With LAK, we obtain for WVO4 [I-4m2] (on the lattice of TiVO4) a net magnetization of 0.46 μ_B/atom. Calculations on CsSr2V3O10 [P4/mmm] with PBE+U yield a net magnetization of 0.00 μ_B/atom. Calculations on ordered Ba0.5Sr0.5RuO3 [Imm2] with AM05 yield a net magnetization of 0.35 μ_B/atom. With DFT-LDA, we obtain for Fe6Co6PtNi [P4mm] (at 4 GPa) a net magnetization of 1.96 μ_B/atom. Calculations on Ce2YScO6 [P3m1] (at 6 GPa) with LAK yield a net magnetization of 0.20 μ_B/atom. With HSE, we obtain for La2CoHfO6 [Fm-3m] (remark: not the ground state) a net magnetization of 0.30 μ_B/atom. Calculations on MnVP2 [P-3m1] with DFT-LDA yield a net magnetization of 0.33 μ_B/atom. Calculations on NiCr2O4 [Fd-3m] (+1.5% biaxial strain in the (001) plane) with r²SCAN yield a net magnetization of 0.57 μ_B/atom. When unstrained NiCr2O4 (spinel, Fd-3m) is measured, the saturation moment per atom is 0.0471 μB. With r²SCAN, we obtain for TiMo2ReS8 [P3m1] a net magnetization of 0.06 μ_B/atom. Calculations on Mn3GaN [Pm-3m] (spins ferromagnetic) with r²SCAN yield a net magnetization of 1.57 μ_B/atom. With GGA-PBEsol, we obtain for Mo4GaSe8 [F-43m] (+1% biaxial strain in the (111) plane, other dimensions held) (remark: doubtful: the cells may differ in a second way, such as a distortion that only some of them made, so their differences needn't come from the stated change) a net magnetization of 0.07 μ_B/atom. Calculations on cubic SrVO3 with revTPSS (remark: doubtful) yield a net magnetization of 0.07 μ_B/atom.